crystal & case & method & remark & energy relative to AbA Bc stacking [meV per unit cell] & interlayer spacing between the facing atomic planes [Å] \\
\hline
bilayer of boron phosphide on WSSe (Se-W-S from the bottom) midway between AbA Bc and AbA Ca stacking & stacking sequence read from the bottom up, capital letters denote anions, lattice-matched by strain & rev-vdW-DF2 & not checked against measurements; sensitive to the choice of valence shells & 27.07 & 3.447 \\